Calculated properties

HgVCl3 (P-1) | r2SCAN+U+rVV10 | Hg 5d partial density of states at the Fermi level per eV per Hg atom: 0.007 | V 3d partial density of states at the Fermi level per eV per V atom: 1.37 | Cl 3p partial density of states at the Fermi level per eV per Cl atom: 0.11
BaBiCr2O8 (C2/m) | r2SCAN+U | DOS at the Fermi level (SOC included): 0.20 per eV per atom
Ni2MnIn (Fm-3m) | r2SCAN | D(EF): 0.83 per eV per atom
ErPaMoO6 (P4_2nm) | r2SCAN | me* (DOS): 6.8 m0 | effective DOS Nc (T = 300 K): 4.5e+20 cm^-3 | energy difference from the first conduction band to the next with the same spin: 0.00 eV | separation between the spin-up and spin-down conduction band minima: 0.74 eV | hole effective mass: 14 m0 | hole DOS effective mass: 8.8 m0